| Formula | Symmetry | Functional | Remark | Result |
|---|---|---|---|---|
| Bi2CdS4 | C2/m | r2SCAN+rVV10 shifted to the HSE06 gap | - | refractive index n (λ → ∞) 3.20; clamped-ion dielectric permittivity ε(∞) 10.3; refractive index n (λ = 589 nm) 3.74; static electronic birefringence 0.199; 589 nm birefringence 0.244; threshold energy for direct absorption of 1 per micrometer 2.31 eV |
| Sc3Ni4Sn2 | P-3m1 | r²SCAN | metallic, and in good metals electrons carry most of the heat | B/G ratio 2.56; speed of sound (longitudinal) 5.02 km/s; speed of sound (transverse waves) 2.54 km/s; average sound velocity 2.85 km/s; TD 339 K; lower limit of lattice thermal conductivity 0.90 W/mK |
| Sr7Cu44As23 | Fm-3m | r²SCAN | - | spectral reflectance R(λ) at 450 nm 47 %; spectral reflectance R(λ) at 550 nm 44 %; spectral reflectance R(λ) at 633 nm 41 %; spectral reflectance R(λ) at 650 nm 40 % |
| Rb5PtO2Se | P4/mmm | r2SCAN+rVV10 shifted to the HSE06 gap | - | refractive index n (λ → ∞) 1.83; clamped-ion dielectric permittivity ε(∞) 3.34; refractive index n (λ = 589 nm) 1.91; static electronic birefringence 0.114; 589 nm birefringence 0.161; threshold energy for direct absorption of 1 per micrometer 2.68 eV |